Computed values

1. rhombohedral RhCo intermetallic (R3̄m), at 3 GPa: DFT-LDA magnetic moment per atom 0.6 μB per atom
2. NiAs2O6 (P-31m), +2% biaxial strain in the (0001) plane: PW91 magnetic moment per atom 0.2 μB per atom
3. trigonal K₂Sb₂Ni₂O₇ (P3̄m1): r2SCAN meta-GGA magnetic moment per atom 0.0 μB per atom
4. Fe2RhCo (Cmmm), +1.5% biaxial strain in the (100) plane: r2SCAN+rVV10 magnetic moment per atom 2.2 μB per atom
5. Hf2CrN3 (C2/c): r2SCAN meta-GGA magnetic moment per atom 0.4 μB per atom
6. Mn4N (Pm-3m), +2.4% biaxial strain in the (111) plane, other dimensions held: DFT (PBE) (remark: doubtful) magnetic moment per atom 0.3 μB per atom; vs lab value: unstrained Mn4N (Pm-3m): saturation moment per atom = 0.24 μB (net moment per unit cell of Mn4N)
7. ErS (Fm-3m): DFT (PBE) (remark: not the ground state) magnetic moment per atom 1.1 μB per atom
8. rhombohedral barium silver vanadium oxide Ba₃AgVO₆ (R3̄c): r2SCAN meta-GGA magnetic moment per atom 0.0 μB per atom
9. orthorhombic Sr₄Fe₆TeO₁₆ (Fmm2): PBE+U magnetic moment per atom 0.0 μB per atom
10. monoclinic Co₃Pd₂Ni₃ intermetallic (Pm): DFT (PBEsol) magnetic moment per atom 1.0 μB per atom
11. orthorhombic CsCrOF₃ (Pbam): PBE+U magnetic moment per atom 0.0 μB per atom
12. HfV3O8 (P-4m2): SCAN magnetic moment per atom 0.2 μB per atom
13. cubic Mn₃Al intermetallic (Pm3̄n): DFT (PBEsol) magnetic moment per atom 0.1 μB per atom
14. W4VN5 (I4/m): DFT (PBE) magnetic moment per atom 0.2 μB per atom
15. orthorhombic CrAsO₄ (Cmcm): DFT (PBEsol) (remark: not the ground state) magnetic moment per atom 0.5 μB per atom
16. trigonal vanadium platinum selenide VPtSe₄ (P3̄m1): rev-vdW-DF2 magnetic moment per atom 0.2 μB per atom
17. rhombohedral FeNi intermetallic (R3̄m): rVV10 magnetic moment per atom 1.6 μB per atom; vs lab value: Fe0.5Ni0.5 (alloy, Fm-3m): saturation moment per atom = 1.56 μB (single crystal, 300 K, disordered, volume magnetization)
18. orthorhombic Fe₂CoNi₅ intermetallic (Pmmm): r2SCAN meta-GGA magnetic moment per atom 1.4 μB per atom
19. monoclinic chromium vanadium telluride Cr₂VTe₄ (C2/m), -2% (001) biaxial strain: DFT-LDA magnetic moment per atom 1.0 μB per atom
20. rhombohedral iron scandium oxide FeScO₃ (R32), in the unit cell of FeGaO₃: AM05 magnetic moment per atom 0.0 μB per atom
21. rhombohedral chromium gallium oxide CrGaO₃ (R32), +0.75% (0001) biaxial strain: DFT (PBEsol) magnetic moment per atom 0.0 μB per atom
22. Co3GaN (Pm-3m): r2SCAN meta-GGA magnetic moment per atom 0.6 μB per atom
23. monoclinic FePtPdNi intermetallic (P2/m): DFT (PBE) magnetic moment per atom 1.1 μB per atom
24. rhombohedral Mn₂Ni₄PbGa intermetallic (R3̄m): r2SCAN meta-GGA magnetic moment per atom 1.1 μB per atom